orthorhombic Sr3Ga2P4 (strontium gallium phosphide) (Pnnm, No. 58), bands: hse06, direction: fastest, kelvin: 600, field: 100, length: 50 / ensemble Monte Carlo (on r²SCAN's valleys corrected by HSE06) (remark: still rising where the simulation ends) / maximum drift velocity of electrons at 600 K 1.067 10⁷ cm/s
trigonal CaBe2P2 (calcium beryllium phosphide) (P-3m1, No. 164) / ensemble Monte Carlo (on r²SCAN's valleys corrected by HSE06) (remark: still rising where the simulation ends) / maximum drift velocity of electrons at 600 K 0.84 10⁷ cm/s
orthorhombic Li2HgGeO4 (Pmn2_1, No. 31), bands: hse06, direction: fastest, kelvin: 600, field: 100, length: 50 / ensemble Monte Carlo (on r²SCAN's valleys corrected by HSE06) / maximum drift velocity of electrons at 600 K 1.71 10⁷ cm/s / field at which electrons reach 90% of their maximum velocity at 600 K 390 kV/cm / field at the electrons' peak velocity at 600 K 540 kV/cm / fall of the electrons' velocity between the field of its maximum and twice that field at 600 K 27 % / drift velocity of electrons at 100 kV/cm and 600 K 0.50 10⁷ cm/s / mean energy of electrons at 100 kV/cm and 600 K 0.089 eV